Relaxed structures from a DFT study of these cases:
- an O vacancy with added 2 H near the interface of amorphous HfO2 on amorphous SiO2
- an O vacancy near the interface of amorphous HfO2 on amorphous SiO2

They can include metastable forms and reference structures, such as a clean host or a free molecule. Learned potentials proposed many of the starting structures, and made any amorphous part.

A periodic cell (H2Hf40O149Si35, charge +1, net moment 1 μB), relaxed in r2SCAN:
226
Lattice="11 0 0 0 11 0 0 0 24.3671" pbc="T T T"
O 7.061 3.638 0.141
Si 8.039 2.332 0.232
Hf 8.028 7.334 0.207
Hf 3.341 10.762 0.214
O 1.237 3.275 0.579
O 0.92 8.715 0.784
O 7.051 1.217 0.941
Hf 4.349 7.585 0.851
O 9.343 2.723 1.16
Hf 10.592 4.551 1.172
O 6.248 8.048 1.242
O 1.685 0.325 1.359
O 8.713 5.76 1.501
O 9.006 8.652 1.495
Hf 7.256 10.062 1.489
Hf 10.867 10.466 1.563
O 3.565 9.32 1.804
O 4.043 0.911 1.85
O 8.972 0.088 2.098
Hf 2.353 2.177 2.059
O 0.624 5.819 2.302
O 3.414 6.714 2.415
O 4.141 3.4 2.511
Hf 5.669 1.956 2.675
O 5.866 10.82 2.938
O 7.367 3.006 3.003
O 0.051 1.143 3.132
O 0.16 9.126 3.12
Hf 9.196 1.828 3.219
Hf 7.903 4.961 3.211
Hf 1.561 7.586 3.158
O 9.777 4.066 3.296
O 1.379 3.36 3.374
O 7.489 9.116 3.373
Hf 9.302 8.307 3.514
Hf 3.708 10.457 3.454
Hf 4.026 5.153 3.64
O 5.988 5.541 3.601
O 2.566 1.041 3.91
O 2.776 8.727 4.337
Hf 0.362 4.903 4.356
O 8.322 6.652 4.357
O 10.879 7.033 4.426
O 8.15 0.553 4.519
O 2.164 5.943 4.544
O 5.396 1.722 4.614
Hf 6.652 10.116 4.848
Hf 1.109 1.864 5.045
O 4.662 10.2 5.169
O 9.935 2.257 5.295
O 3.927 3.933 5.292
O 7.552 4.404 5.495
O 4.45 6.352 5.481
O 6.153 8.228 5.537
O 9.321 9.089 5.464
Hf 6.519 6.264 5.684
O 1.298 3.808 5.803
O 0.301 0.163 6.023
O 10.126 5.17 6.077
Hf 4.05 8.418 6.067
Hf 9.237 0.28 6.205
Hf 4.507 2.256 6.298
Hf 9.889 7.202 6.258
Hf 2.763 5.17 6.524
O 2.551 1.691 6.585
Hf 8.927 3.547 6.617
H 7.47 10.42 6.646
O 8.047 6.816 7.03
O 8.118 1.714 7.138
O 2.699 9.676 7.115
O 0.495 7.963 7.156
O 5.042 0.578 7.436
O 3.226 7.003 7.464
Hf 0.755 9.983 7.621
O 5.849 3.049 7.675
O 3.4 3.792 7.933
O 5.004 8.932 7.857
O 1.242 5.455 7.957
O 5.799 5.879 8.021
O 0.027 2.906 8.081
O 9.815 10.636 8.145
Hf 6.593 1.312 8.517
Hf 1.939 2.276 8.486
O 8.719 4.247 8.542
O 1.708 0.283 8.807
Hf 1.714 7.286 8.825
Hf 3.757 10.475 8.768
Hf 7.777 6.169 8.919
H 7.45 10.278 9.141
Hf 10.835 4.59 9.184
O 9.789 6.491 9.18
Hf 4.837 7.484 9.199
Hf 5.011 4.176 9.288
O 3.693 1.576 9.434
O 0.465 8.805 9.517
O 3.123 8.593 9.57
O 8.353 1.613 9.707
O 6.899 7.788 9.68
O 5.898 10.669 9.82
O 3.69 5.89 9.9
Hf 9.436 10.992 10.102
O 6.03 2.491 10.15
O 1.453 3.521 10.249
O 6.77 4.934 10.248
O 1.02 6.175 10.472
Hf 7.975 3.333 10.684
O 8.992 9.097 10.752
O 9.937 3.805 10.918
Hf 10.434 7.647 10.862
O 10.876 0.903 10.951
O 4.018 3.743 11.122
Hf 6.933 9.305 11.062
O 5.024 8.306 11.182
O 3.748 10.646 11.228
Hf 4.246 1.71 11.383
Hf 2.561 5.088 11.492
O 7.821 0.017 11.845
Hf 0.329 2.597 11.826
O 9.04 6.507 11.883
Si 4.146 9.349 12.091
O 2.406 1.888 12.325
O 7.96 2.571 12.474
O 0.45 7.875 12.523
O 5.649 1.394 12.719
Si 7.242 1.176 12.877
O 7.316 8.14 12.9
O 1.031 4.319 12.954
O 3.411 5.964 13.034
O 3.036 8.736 13.071
O 5.45 9.745 13.093
Si 8.469 7.002 13.286
O 0.316 1.865 13.691
Si 1.857 1.432 13.821
Si 6.214 8.645 14.047
O 2.007 10.869 14.024
Si 0.133 7.61 14.075
O 7.722 5.891 14.184
O 9.521 7.806 14.226
O 9.641 4.188 14.252
O 5.323 7.363 14.33
O 7.646 0.76 14.385
Si 0.24 4.568 14.404
Si 4.291 6.088 14.37
Si 2.369 9.374 14.415
O 5.056 4.667 14.589
O 0.471 6.144 14.624
O 2.777 2.201 14.883
O 1.036 8.638 14.924
Si 8.408 4.772 15.154
O 7.08 9.33 15.214
O 3.465 9.355 15.603
O 7.211 3.818 15.724
Si 7.693 10.804 15.668
O 0.684 3.866 15.784
O 3.482 6.362 15.76
Si 5.596 3.959 15.957
O 4.913 2.517 16.265
O 9.173 10.853 16.345
Si 3.369 2.046 16.383
O 9.138 5.448 16.424
O 6.696 0.289 16.834
O 3.092 0.554 16.906
O 0.259 1.447 16.852
Si 0.851 2.962 17.109
Si 3.365 9.988 17.097
O 5.101 4.892 17.205
Si 4.239 6.28 17.202
O 2.454 2.953 17.368
O 5.359 7.434 17.397
Si 9.991 0.656 17.508
O 4.728 9.903 17.891
Si 8.937 5.739 17.995
O 2.35 9.114 18.001
Si 6.185 10.473 18.121
O 7.664 6.65 18.203
O 9.105 1.808 18.268
O 0.101 3.498 18.447
O 3.154 6.549 18.369
O 7.065 9.15 18.46
O 10.227 6.518 18.555
Si 6.482 7.634 18.55
O 10.434 10.627 18.683
O 8.657 4.359 18.784
Si 9.642 3.123 19.074
Si 2.609 7.92 19.085
O 6.125 0.461 19.368
O 1.232 7.599 19.8
Si 10.69 7.22 19.927
O 5.932 7.249 20.027
O 9.873 8.588 20.246
Si 9.918 10.2 20.167
O 3.635 8.404 20.259
O 8.453 10.794 20.457
Si 7.05 0.544 20.667
O 9.666 2.898 20.693
O 7.203 2.116 20.932
O 10.5 6.162 21.148
Si 4.744 7.555 21.089
O 10.885 10.837 21.305
O 4.009 6.216 21.638
Si 8.39 2.88 21.7
O 6.29 10.859 21.904
O 7.84 4.345 22.104
O 5.423 8.408 22.316
O 0.953 1.843 22.667
O 2.592 4.088 22.735
O 5.214 4.176 22.723
Si 10.632 6.553 22.715
Si 0.384 0.308 22.758
Si 3.886 5.112 22.839
O 0.968 7.521 22.765
Si 6.154 9.699 22.987
O 8.632 2.059 23.099
O 1.692 10.271 23.088
Si 6.687 4.598 23.232
O 9.366 7.402 23.176
Si 1.973 2.799 23.509
O 10.745 5.288 23.734
O 6.719 6.118 23.7
Si 1.58 8.665 23.685
O 3.195 8.602 23.837
O 7.518 9.339 23.797
O 10.441 0.006 24.011
O 3.118 1.813 24.109
O 3.883 5.912 24.234
O 5.279 10.305 24.228

A periodic cell (H2Hf40O149Si35, charge +4), relaxed in r2SCAN:
226
Lattice="11 0 0 0 11 0 0 0 24.3671" pbc="T T T"
Hf 8.004 7.464 0.016
Si 8.098 2.431 0.176
O 7.2 3.796 0.159
Hf 3.357 10.674 0.222
O 1.35 3.231 0.503
Hf 4.401 7.517 0.834
O 7.046 1.335 0.857
O 1.047 8.643 0.894
O 9.404 2.754 1.142
O 6.264 8.136 1.125
Hf 10.835 4.418 1.155
O 9.104 8.875 1.188
Hf 7.272 10.126 1.32
O 1.74 0.273 1.421
Hf 10.828 10.508 1.58
O 4.119 0.866 1.844
O 8.633 6.275 1.788
O 3.64 9.285 1.839
Hf 2.453 2.145 1.987
O 8.91 0.193 2.132
O 0.65 5.894 2.24
O 3.462 6.708 2.436
Hf 5.729 1.962 2.508
O 4.215 3.378 2.471
O 5.998 10.831 2.909
O 7.389 3.02 2.985
Hf 9.298 7.905 2.98
O 0.056 1.171 3.091
Hf 1.591 7.685 3.061
O 7.596 8.943 3.097
O 0.009 9.095 3.061
Hf 9.193 1.903 3.171
O 1.394 3.409 3.228
O 9.797 4.137 3.215
Hf 7.882 4.999 3.289
Hf 3.787 10.443 3.462
Hf 4.017 5.128 3.657
O 5.977 5.499 3.679
O 2.699 1.11 3.92
Hf 0.392 4.996 4.277
O 10.852 7.085 4.322
O 2.75 8.798 4.361
O 2.177 5.974 4.526
O 8.321 6.665 4.452
O 5.504 1.874 4.649
Hf 6.865 9.814 4.638
O 7.918 0.628 4.654
H 6.409 1.563 4.883
Hf 1.152 1.918 4.92
O 4.864 10.103 5.091
O 9.962 2.226 5.215
O 3.847 3.857 5.275
O 7.664 4.363 5.47
O 6.177 8.074 5.508
O 8.879 9.237 5.473
O 4.44 6.266 5.563
O 0.381 0.071 5.736
O 1.245 3.826 5.715
Hf 6.507 6.133 5.827
Hf 9.391 0.202 5.984
O 10.171 5.293 6.013
Hf 9.73 7.332 6.081
Hf 4.112 8.375 6.063
Hf 4.381 2.271 6.435
Hf 2.708 5.165 6.53
O 2.42 1.655 6.633
Hf 9.176 3.644 6.583
O 8.074 6.758 7.091
O 0.36 8.047 7.074
O 8.283 1.632 7.191
O 2.797 9.801 7.236
O 3.051 7.06 7.349
O 5.09 0.52 7.388
Hf 0.849 10.025 7.389
O 5.838 2.967 7.695
O 5.06 8.765 7.846
O 9.721 10.476 7.794
O 3.4 3.717 7.897
O 10.946 3.017 7.963
O 1.229 5.46 7.992
O 5.829 5.813 8.039
H 8.752 1.591 8.086
Hf 1.804 2.253 8.535
O 8.755 4.216 8.477
Hf 6.563 1.198 8.577
O 0.909 0.464 8.804
Hf 1.623 7.352 8.76
Hf 4.009 10.321 8.889
Hf 7.816 6.09 8.992
Hf 10.811 4.614 9.248
Hf 5.038 4.125 9.307
O 9.806 6.468 9.281
Hf 4.896 7.4 9.316
O 3.458 1.315 9.386
O 0.394 8.963 9.485
O 8.475 1.322 9.62
O 3.14 8.506 9.56
O 6.045 10.504 9.619
O 6.935 7.684 9.753
Hf 10.066 10.827 9.823
O 3.787 5.806 9.883
O 5.969 2.296 10.153
O 1.355 3.497 10.242
O 6.833 4.727 10.228
O 1.074 6.263 10.481
Hf 7.988 3.085 10.701
O 9.045 9.275 10.669
O 9.854 3.78 10.938
Hf 10.413 7.685 10.916
O 3.937 3.648 11.02
Hf 7.027 9.353 11.093
O 10.736 0.927 11.224
O 5.075 8.329 11.222
O 3.822 10.575 11.208
Hf 4.119 1.651 11.43
Hf 2.56 5.085 11.513
O 8.989 6.645 11.882
O 7.419 0.015 12.028
Hf 0.259 2.634 11.976
Si 4.161 9.309 12.173
O 2.318 1.879 12.336
O 7.796 2.548 12.517
O 0.389 7.935 12.559
O 5.413 1.525 12.866
Si 7.001 1.214 13.035
O 1.069 4.371 12.964
O 3.495 5.935 12.983
O 7.294 8.216 12.952
O 2.97 8.696 13.05
Si 8.431 7.059 13.332
O 5.319 9.754 13.263
O 0.322 1.913 13.819
Si 1.853 1.431 13.888
O 2.035 10.866 13.993
Si 0.103 7.656 14.129
Si 6.183 8.678 14.134
O 9.684 4.205 14.215
O 7.734 5.879 14.162
O 9.494 7.827 14.281
Si 0.271 4.611 14.443
Si 4.335 6.057 14.369
O 5.359 7.335 14.352
Si 2.364 9.367 14.422
O 7.487 0.866 14.52
O 5.085 4.634 14.574
O 0.489 6.188 14.628
O 2.824 2.209 14.879
O 1.008 8.691 14.953
Si 8.433 4.766 15.137
O 7.073 9.368 15.274
O 3.472 9.33 15.591
O 7.243 3.815 15.713
O 3.48 6.325 15.726
Si 7.667 10.848 15.747
O 0.729 3.895 15.798
Si 5.626 3.941 15.956
O 4.957 2.494 16.266
O 9.18 10.908 16.335
Si 3.412 2.037 16.388
O 9.187 5.435 16.395
O 6.714 0.302 16.946
O 3.096 0.539 16.87
O 0.291 1.458 16.877
Si 0.897 2.972 17.12
Si 3.362 9.975 17.086
O 5.108 4.882 17.188
Si 4.219 6.253 17.185
O 2.5 2.949 17.368
O 5.319 7.425 17.407
Si 10.009 0.673 17.52
O 4.71 9.893 17.899
Si 8.949 5.747 17.962
O 2.331 9.096 17.967
O 7.659 6.648 18.109
Si 6.158 10.454 18.183
O 9.144 1.83 18.291
O 3.104 6.514 18.33
O 0.145 3.539 18.44
O 10.225 6.535 18.543
Si 6.474 7.601 18.532
O 7.032 9.128 18.519
O 10.404 10.612 18.692
O 8.681 4.379 18.776
Si 2.591 7.898 19.041
Si 9.689 3.159 19.058
O 6.074 0.45 19.422
O 1.229 7.627 19.81
Si 10.696 7.213 19.917
O 5.957 7.17 20.016
O 3.646 8.364 20.2
Si 9.888 10.17 20.168
O 9.847 8.556 20.271
O 8.434 10.788 20.497
Si 7.058 0.604 20.66
O 9.745 2.954 20.686
O 7.268 2.179 20.869
Si 4.758 7.543 21.033
O 10.577 6.115 21.131
O 10.876 10.77 21.325
Si 8.446 2.94 21.642
O 4.054 6.223 21.67
O 6.266 0.031 21.944
O 7.896 4.405 22.068
O 5.407 8.493 22.22
O 1.06 1.753 22.623
Si 0.412 0.248 22.746
O 2.679 4.024 22.683
O 5.283 4.155 22.735
Si 10.687 6.464 22.696
Si 3.946 5.083 22.822
O 1.039 7.388 22.872
Si 6.116 9.777 22.894
O 8.674 2.13 23.064
O 9.435 7.35 23.12
O 1.683 10.173 23.145
Si 6.747 4.651 23.184
Si 2.083 2.72 23.421
O 6.714 6.183 23.631
O 7.52 9.396 23.642
Si 1.625 8.573 23.746
O 10.713 5.211 23.765
O 3.252 8.556 23.864
O 10.48 0.057 24.038
O 3.182 1.752 24.133
O 5.318 10.342 24.223
O 3.909 5.838 24.253

A periodic cell (H2Hf40O149Si35, charge +4), relaxed in r2SCAN:
226
Lattice="11 0 0 0 11 0 0 0 24.3671" pbc="T T T"
Si 8.067 2.403 0.198
O 7.181 3.773 0.16
Hf 3.352 10.701 0.26
O 1.354 3.263 0.523
Hf 4.394 7.555 0.848
O 1.003 8.737 0.765
O 7.064 1.303 0.929
O 9.391 2.769 1.14
Hf 10.814 4.443 1.149
O 6.271 8.11 1.139
O 9.148 8.817 1.153
Hf 7.3 10.116 1.321
O 1.713 0.347 1.373
Hf 10.865 10.46 1.5
O 8.663 6.2 1.744
O 4.138 0.861 1.897
O 3.554 9.3 1.909
O 8.973 0.152 2.025
Hf 2.48 2.167 1.997
O 0.61 5.931 2.263
O 4.226 3.388 2.525
O 3.472 6.71 2.451
Hf 5.719 1.933 2.738
Hf 9.388 7.821 2.912
O 5.978 10.689 2.935
O 7.388 3.018 3.043
O 0.082 9.046 3.018
Hf 9.189 1.841 3.129
O 7.712 8.902 3.086
O 0.035 1.137 3.155
O 1.393 3.402 3.24
O 9.805 4.118 3.239
Hf 1.657 7.674 3.15
Hf 7.9 4.975 3.281
Hf 3.849 10.467 3.526
Hf 4.036 5.135 3.658
O 5.996 5.489 3.723
O 2.633 1.05 3.902
Hf 0.383 4.988 4.287
O 8.374 6.634 4.43
O 10.891 7.094 4.376
O 2.825 8.783 4.445
O 8.046 0.532 4.473
O 2.183 5.982 4.529
Hf 6.934 9.755 4.608
O 5.307 1.715 4.66
Hf 1.124 1.899 4.908
O 4.915 10.1 5.231
O 9.953 2.213 5.269
O 3.83 3.893 5.284
O 7.665 4.337 5.527
O 6.18 8.031 5.473
O 8.862 9.223 5.541
O 4.441 6.248 5.601
O 1.243 3.828 5.721
O 0.392 0.05 5.755
Hf 6.519 6.09 5.838
Hf 9.399 0.196 5.95
O 10.158 5.275 6.032
H 7.359 1.745 6.127
Hf 9.726 7.331 6.083
Hf 4.127 8.309 6.089
Hf 4.371 2.301 6.338
H 5.079 10.822 6.516
O 2.431 1.656 6.623
Hf 9.213 3.629 6.626
Hf 2.686 5.169 6.55
O 7.932 1.561 6.897
O 8.066 6.748 7.094
O 0.346 8.063 7.086
O 5.087 0.436 7.32
O 2.773 9.801 7.316
O 3.056 7.053 7.391
Hf 0.825 10.04 7.435
O 5.771 2.898 7.717
O 9.689 10.56 7.792
O 3.366 3.756 7.92
O 5.045 8.767 7.883
O 10.956 3.034 7.976
O 1.196 5.486 7.994
O 5.826 5.798 8.048
Hf 1.82 2.266 8.523
O 8.755 4.21 8.516
Hf 6.612 1.193 8.635
O 0.893 0.498 8.845
Hf 1.597 7.363 8.765
Hf 7.816 6.092 8.998
Hf 3.957 10.269 8.98
Hf 5.025 4.106 9.308
Hf 10.811 4.629 9.275
O 9.802 6.486 9.292
Hf 4.896 7.376 9.336
O 3.497 1.298 9.36
O 0.384 8.989 9.478
O 8.415 1.365 9.573
O 3.126 8.473 9.618
O 6.024 10.511 9.623
O 6.929 7.682 9.763
Hf 10.003 10.91 9.803
O 3.792 5.794 9.909
O 5.971 2.314 10.176
O 6.82 4.739 10.236
O 1.352 3.503 10.25
O 1.065 6.278 10.493
O 9.03 9.315 10.642
Hf 7.994 3.115 10.697
Hf 10.401 7.727 10.914
O 3.921 3.638 11.025
O 9.854 3.823 10.97
Hf 7.026 9.352 11.103
O 10.626 0.988 11.24
O 5.075 8.338 11.232
O 3.793 10.565 11.225
Hf 4.116 1.653 11.43
Hf 2.559 5.093 11.521
O 8.974 6.688 11.879
O 7.397 0.023 12.026
Hf 0.254 2.657 11.992
Si 4.15 9.301 12.192
O 2.304 1.868 12.325
O 7.786 2.559 12.51
O 0.365 7.971 12.563
O 5.4 1.532 12.869
Si 6.991 1.23 13.034
O 1.08 4.382 12.98
O 3.504 5.938 12.987
O 7.286 8.238 12.968
O 2.958 8.68 13.059
Si 8.424 7.077 13.339
O 5.298 9.762 13.281
O 0.325 1.917 13.827
Si 1.852 1.428 13.886
O 2.036 10.863 13.982
Si 0.089 7.675 14.134
O 9.694 4.21 14.217
O 7.741 5.882 14.159
Si 6.173 8.694 14.152
O 9.481 7.842 14.295
Si 4.341 6.06 14.374
O 5.362 7.342 14.36
Si 2.356 9.366 14.426
O 7.466 0.88 14.52
Si 0.277 4.626 14.455
O 5.096 4.638 14.573
O 0.483 6.206 14.623
O 2.831 2.205 14.87
O 0.996 8.704 14.963
Si 8.44 4.769 15.137
O 7.061 9.391 15.289
O 3.471 9.329 15.585
O 7.251 3.816 15.709
O 3.486 6.322 15.731
O 0.736 3.914 15.811
Si 7.67 10.87 15.752
Si 5.634 3.94 15.953
O 4.968 2.49 16.252
O 9.194 10.934 16.305
Si 3.421 2.037 16.38
O 9.193 5.435 16.397
O 3.108 0.541 16.867
O 0.305 1.467 16.871
O 6.749 0.323 16.978
Si 0.91 2.979 17.127
Si 3.376 9.977 17.08
O 5.113 4.873 17.188
Si 4.23 6.248 17.189
O 2.515 2.954 17.359
O 5.334 7.415 17.406
Si 10.017 0.683 17.505
O 4.739 9.886 17.863
Si 8.965 5.746 17.967
O 2.349 9.102 17.966
O 7.665 6.63 18.119
Si 6.177 10.446 18.189
O 9.16 1.838 18.288
O 3.118 6.516 18.333
O 0.17 3.531 18.459
O 10.237 6.553 18.529
Si 6.487 7.595 18.534
O 7.053 9.118 18.508
O 10.394 10.605 18.663
O 8.714 4.382 18.791
Si 2.608 7.904 19.04
Si 9.71 3.154 19.076
O 6.062 0.407 19.453
O 1.245 7.631 19.802
Si 10.712 7.222 19.908
O 5.967 7.176 20.02
O 3.663 8.376 20.196
Si 9.902 10.183 20.154
O 9.875 8.569 20.274
O 8.441 10.778 20.503
Si 7.063 0.591 20.675
O 9.754 2.929 20.701
O 7.277 2.167 20.853
Si 4.77 7.555 21.036
O 10.59 6.116 21.114
O 10.912 10.822 21.27
Si 8.449 2.911 21.655
O 4.058 6.244 21.678
O 6.28 0.047 21.979
O 7.909 4.379 22.074
O 5.415 8.505 22.221
O 1.092 1.797 22.618
Si 0.458 0.284 22.696
O 2.688 4.064 22.714
O 5.285 4.163 22.724
Si 10.715 6.486 22.674
Si 3.964 5.108 22.834
O 1.069 7.422 22.802
Si 6.11 9.784 22.915
O 8.639 2.093 23.079
O 9.451 7.357 23.093
O 1.751 10.227 23.057
Si 6.755 4.631 23.184
Si 2.101 2.753 23.447
O 6.741 6.169 23.604
Si 1.641 8.63 23.658
O 7.518 9.393 23.655
O 10.754 5.248 23.761
O 3.26 8.593 23.874
O 10.519 0.05 23.971
O 3.206 1.792 24.168
O 3.95 5.875 24.263
O 5.312 10.323 24.254
Hf 8.015 7.454 24.352

A periodic cell (H2Hf40O149Si35, charge +4), relaxed in r2SCAN:
226
Lattice="11 0 0 0 11 0 0 0 24.3671" pbc="T T T"
Si 8.168 2.433 0.167
O 7.216 3.762 0.153
Hf 3.318 10.736 0.303
O 1.358 3.123 0.444
O 0.955 8.741 0.543
O 7.237 1.282 0.936
Hf 4.393 7.6 0.895
O 9.516 2.865 1.055
O 9.201 8.885 1.094
Hf 0.079 4.517 1.219
O 6.274 8.153 1.188
Hf 10.841 10.322 1.231
O 1.614 0.366 1.376
Hf 7.37 10.112 1.387
O 8.524 6.268 1.683
O 4.069 0.876 1.956
O 3.44 9.306 2.011
Hf 2.355 2.2 2.09
O 9.228 0.254 2.251
O 0.308 6.322 2.295
O 4.266 3.333 2.466
O 3.44 6.763 2.478
Hf 5.755 1.945 2.641
O 1.742 4.196 2.734
Hf 9.573 7.728 2.82
O 0.185 9.108 2.915
O 6.011 10.665 2.912
Hf 9.415 2.086 3.013
O 7.504 2.969 3.045
O 0.44 1.989 3.116
O 9.851 4.256 3.15
O 7.908 8.942 3.066
Hf 7.818 5.045 3.229
Hf 1.734 7.814 3.222
Hf 3.836 5.044 3.547
Hf 3.876 10.531 3.593
O 5.897 5.396 3.677
O 2.618 1.095 4.031
Hf 0.325 5.162 4.279
O 8.461 6.635 4.329
O 10.913 7.276 4.5
O 5.337 1.714 4.589
O 2.13 6.094 4.582
O 2.801 8.895 4.56
Hf 6.936 9.486 4.626
O 7.546 0.441 4.927
H 6.765 1.072 4.949
Hf 1.052 1.801 5.116
O 9.828 2.106 5.165
O 3.781 3.861 5.239
O 4.96 10.052 5.253
O 6.084 7.865 5.436
O 1.213 3.792 5.489
O 7.614 4.33 5.489
O 4.343 6.191 5.62
O 8.728 9.229 5.672
O 0.23 0.041 5.857
Hf 6.377 5.936 5.893
O 10.118 5.259 6.01
Hf 9.673 7.304 6.12
Hf 4.083 8.279 6.116
Hf 9.194 0.231 6.153
Hf 4.363 2.3 6.315
Hf 2.655 5.164 6.529
H 5.136 10.813 6.516
Hf 9.085 3.525 6.617
O 2.435 1.649 6.685
O 7.964 6.686 7.052
O 0.298 8.026 7.144
O 8.149 1.675 7.157
O 5.101 0.457 7.299
O 3.064 7.021 7.436
O 2.706 9.806 7.378
Hf 0.734 9.993 7.526
O 5.753 2.926 7.668
O 10.974 3.032 7.878
O 3.345 3.753 7.894
O 5.032 8.765 7.87
O 9.628 10.46 7.913
O 1.171 5.473 7.959
O 5.766 5.766 8.034
O 8.735 4.208 8.498
Hf 6.675 1.244 8.565
Hf 1.797 2.238 8.581
Hf 1.596 7.337 8.791
O 0.803 0.52 8.885
Hf 7.794 6.09 8.977
Hf 3.975 10.272 8.973
Hf 10.776 4.605 9.217
Hf 4.991 4.1 9.294
O 9.778 6.479 9.256
Hf 4.871 7.37 9.342
O 3.478 1.286 9.366
O 0.411 8.948 9.516
O 3.136 8.474 9.632
O 6.07 10.534 9.58
O 8.405 1.368 9.748
O 6.912 7.688 9.73
O 3.764 5.796 9.921
Hf 9.937 10.962 9.902
O 5.964 2.337 10.131
O 1.31 3.483 10.236
O 6.778 4.768 10.224
O 1.037 6.235 10.477
Hf 7.943 3.144 10.748
O 9.027 9.305 10.681
O 9.831 3.802 10.945
Hf 10.382 7.703 10.905
O 3.89 3.632 11.012
Hf 7.013 9.366 11.073
O 5.08 8.342 11.231
O 3.816 10.566 11.214
O 10.708 0.927 11.346
Hf 4.101 1.652 11.427
Hf 2.543 5.091 11.537
O 8.935 6.664 11.848
Hf 0.229 2.665 12.004
O 7.372 0.005 12.065
Si 4.146 9.3 12.19
O 2.299 1.876 12.328
O 7.759 2.559 12.551
O 0.366 7.89 12.551
O 5.378 1.538 12.865
O 1.077 4.385 12.983
O 3.498 5.931 13.001
O 7.268 8.231 12.958
O 2.932 8.687 13.033
Si 6.962 1.222 13.055
Si 8.397 7.059 13.311
O 5.271 9.755 13.3
Si 1.847 1.433 13.887
O 0.332 1.957 13.853
O 2.001 10.863 13.975
O 7.724 5.856 14.129
Si 0.076 7.64 14.126
Si 6.165 8.689 14.149
O 9.695 4.203 14.221
O 9.467 7.808 14.266
Si 4.341 6.05 14.388
O 5.359 7.333 14.37
Si 2.327 9.364 14.406
Si 0.279 4.609 14.468
O 7.405 0.89 14.552
O 5.094 4.625 14.58
O 0.482 6.188 14.655
O 2.851 2.18 14.87
O 0.967 8.697 14.935
Si 8.433 4.768 15.127
O 7.051 9.389 15.288
O 3.442 9.313 15.564
O 7.257 3.805 15.707
O 0.745 3.896 15.82
O 3.497 6.307 15.754
Si 7.675 10.861 15.752
Si 5.641 3.918 15.953
O 4.993 2.458 16.243
O 9.226 10.933 16.223
Si 3.446 2.009 16.376
O 9.168 5.463 16.381
O 3.134 0.518 16.876
O 0.343 1.429 16.857
O 6.832 0.302 17.038
Si 0.938 2.944 17.121
Si 3.397 9.95 17.063
O 5.114 4.835 17.197
Si 4.244 6.216 17.21
O 2.543 2.932 17.352
O 5.361 7.368 17.435
Si 10.039 0.64 17.454
O 4.791 9.848 17.791
Si 8.969 5.708 17.968
O 2.388 9.084 17.975
O 7.672 6.575 18.2
Si 6.208 10.402 18.205
O 9.199 1.784 18.269
O 3.139 6.492 18.359
O 0.2 3.49 18.454
O 10.249 6.494 18.541
O 7.079 9.073 18.528
Si 6.5 7.557 18.574
O 10.358 10.509 18.577
O 8.727 4.314 18.739
Si 9.737 3.107 19.049
Si 2.622 7.884 19.052
O 6.05 0.321 19.498
O 1.241 7.612 19.778
Si 10.716 7.181 19.913
O 5.968 7.175 20.064
Si 9.907 10.138 20.092
O 3.657 8.366 20.224
O 9.87 8.529 20.269
O 8.467 10.755 20.502
Si 7.082 0.563 20.688
O 9.778 2.911 20.675
O 7.305 2.147 20.811
O 10.597 6.092 21.135
Si 4.778 7.575 21.077
O 10.992 10.807 21.118
Si 8.468 2.901 21.617
O 4.077 6.27 21.744
O 6.325 0.087 22.033
O 7.922 4.364 22.049
O 5.424 8.555 22.239
Si 0.532 0.299 22.534
O 1.175 1.799 22.471
O 1.166 7.449 22.637
Si 10.823 6.483 22.684
O 2.737 4.064 22.755
O 5.308 4.167 22.755
Si 3.996 5.12 22.886
O 1.822 10.255 22.944
O 8.679 2.098 23.042
Si 6.098 9.83 22.967
Si 6.789 4.628 23.174
O 9.545 7.301 23.185
Si 2.155 2.7 23.398
Si 1.711 8.657 23.503
O 6.773 6.178 23.555
O 7.508 9.421 23.7
O 10.535 0.071 23.776
O 0.017 5.306 23.812
O 3.293 8.625 23.893
O 3.25 1.707 24.082
O 3.999 5.898 24.319
Hf 8.014 7.466 24.325
O 5.286 10.353 24.302
